{"formula": "NiNpS5Sr2", "sg": "Cmc21, No. 36", "xc": "r2SCAN meta-GGA", "separation of the two highest valence bands in the VBM spin channel [eV]": 0.03}
{"formula": "IrMnO6Zn", "sg": "P-31c, No. 163", "xc": "r2SCAN+U", "separation of the two highest valence bands in the VBM spin channel [eV]": 0.00}